amorphous HfO2 with 6.7 OH per nm², reaction O-H* + InMe3 → O-InMe2* + CH4 (InMe3 = trimethylindium) at a full inhibitor layer of butanethiol (bound by BuSH + OH* → C4H9S* + H2O; 3.3 per nm²), less one molecule per cell,, 1.19 nm² cell by HSE06-D3(BJ)//r²SCAN+rVV10 (remark: not checked against measurements; one patch of a glass that a learned potential made) → transition-state energy (relative to the separated reactants) -0.28 eV, activation barrier (from the adsorbed state) 0.83 eV, shift of the transition-state energy by the inhibitor (inhibited less uninhibited surface, each at its best site) 0.55 eV, reaction energy (from the separated reactants to the adsorbed products) -1.90 eV, reaction energy (from the separated reactants to the separated products) -1.71 eV
clean (0001) facet of Ru, reaction HfCp2Me2 → C12H15Hf* + H* (by C-H scission; HfCp2Me2 = bis(cyclopentadienyl)dimethylhafnium) at a full inhibitor layer of trimethoxy(propyl)silane (bound by Si(nPr)(OMe)3 → SiC6H15O3* + ½ H2; 1.9 per nm²), A = 1.57 nm² per cell by r²SCAN+rVV10 (remark: not checked against measurements; an unconfirmed saddle; the inhibitors move aside, over an unknown barrier) → transition-state energy (relative to the separated reactants) 0.44 eV, activation barrier (from the adsorbed state) 1.13 eV, shift of the transition-state energy by the inhibitor (inhibited less uninhibited surface, each at its best site) 1.83 eV
clean (110) facet of W, reaction [C5H7O2]* + WF6 → F* + [C5H7O2]WF5* at a full inhibitor layer of acetylacetone (enol) (bound by Hacac → C5H7O2* + ½ H2; 2.7 per nm²), A = 1.48 nm² per cell by rev-vdW-DF2//r²SCAN+rVV10 (remark: not checked against measurements) → transition-state energy (relative to the separated reactants) 1.02 eV, reaction energy (from the separated reactants to the adsorbed products) 0.03 eV